Computed values

At the PET-OMat-S (machine-learned potential) level, a sheet of BrNiS (uniaxially strained by +6% along a shortest lattice vector) shows an energy difference ΔE with respect to the unstrained lattice of 21.25 meV/atom and a uniaxial stress (tension positive) of 4.107 N/m.